Calculated properties

rev-vdW-DF2 run on atomic O coadsorbed with 8.9 preadsorbed C atoms per nm² on Mo(110), cell cross-section 1.12 nm^2 (remark: this method missed its lab check on clean surfaces; the surface itself rearranges; the layer has a lower arrangement that the search missed; may include a further rebuilding of the surface) finished: formation energy (against H2O(g) and H2(g)) = -2.13 eV, change in adsorption energy from the clean surface (positive if weaker) = -0.31 eV
HSE06 on r2SCAN geometries run on a-Ga2O3, Ga atom (bonded to 5 O; 3.21 Å from the defect) at an O vacancy (charge +2; the missing O was bonded to 3 Ga; nearest metals Ga at 1.8 Å, Ga at 2.2 Å, Ga at 2.4 Å, Ga at 2.4 Å and Ga at 3.2 Å) (remark: such values missed their lab check; a learned potential made the glass; includes a lasting rearrangement of the glass) finished: quadrupole coupling C_Q of ⁷¹Ga = 17.7 MHz
r2SCAN+rVV10 run on SiCl4 adsorbed on bare TaC(100), coverage 0.78 per nm², intact (remark: this method missed its lab check) finished: adsorption energy (negative if bound) = -2.39 eV
r2SCAN run on threefold-coordinated Si atom (neighbors Ge, O and Si) with Cl added near the interface of HfO2/SiO2 on Si0.75Ge0.25(001) biaxially strained to match Si, depth 0.6 Å in Si0.75Ge0.25 from interface 1, upper Si0.75Ge0.25(001)/SiO2 interface (remark: one site in one model; the site was built around H, so may be tight; a lower structure may be missing; not checked against measurements) finished: binding energy (positive if bound) relative to a free Cl atom (charge 0 before and after) = 3.94 eV, binding energy (positive if bound) relative to a free Cl atom (Fermi level at the VBM of Si0.75Ge0.25) = 3.94 eV, binding energy (positive if bound) relative to a free Cl atom (Fermi level at mid-gap of Si0.75Ge0.25) = 3.94 eV, binding energy (positive if bound) relative to a free Cl atom (Fermi level at the CBM of Si0.75Ge0.25) = 3.94 eV
transition-state theory on HSE06-D3(BJ)//r2SCAN+rVV10 run on methyl-functionalized amorphous SiO2 (model of SiOCH) with 2.8 Si-CH3/nm² and 1.4 OH/nm², reaction C8H18O3P* + H2 → OctPO3H2 + H* at a full inhibitor layer of octylphosphonic acid (bound by OctPO3H2 + OH* → PC8H18O3* + H2O; 0.7 per nm²), 1.45 nm² supercell, gas pressure 10 Pa (remark: r2SCAN+rVV10 missed its lab check on layers' densities and losses; crowded by its periodic images; one patch of a glass that a learned potential made; the slab may have a lower form) finished: log10 of the net rate per site in s⁻¹, ignoring competing reactions (150 °C) = -13.9, log10 of the net rate per site in s⁻¹, ignoring competing reactions (250 °C) = -10.7, log10 of the net rate per site in s⁻¹, ignoring competing reactions (350 °C) = -8.5, log10 of the net rate per site in s⁻¹, ignoring competing reactions (450 °C) = -7.0
r2SCAN+rVV10 run on a free-standing (100) film of 8 cation layers cut from tetragonal (P42/nmc) ZrO2, indexed on a 3.6 × 3.6 × 5.2 Å cell, 1×2 cell, bare (remark: not checked against measurements; it may have no barrier to the lower form; only metastable) finished: spacing between cation layers 7 and 8 (counted from the face with the higher vacuum level) = 1.372 Å
r2SCAN run on symmetrical tilt grain boundary (11-24)[1-100] in hcp hafnium (remark: not checked against measurements; a lower structure may exist; may depend on the cell's size; the boundary is a wide layer) finished: work of separation to the crystal's plain, relaxed faces = 3.78 J/m²
HSE06 run on intralayer interstitial Ti in free-standing monolayer PtSe2 (1T phase) (remark: such values missed their lab check) finished: transition level above valence band (+2/+1) = -0.38 eV, transition level below conduction band (+2/+1) = 2.36 eV, transition level relative to the vacuum level (+2/+1) = -6.52 eV, transition level above valence band (+1/0) = 0.40 eV, transition level below conduction band (+1/0) = 1.58 eV, transition level relative to the vacuum level (+1/0) = -5.73 eV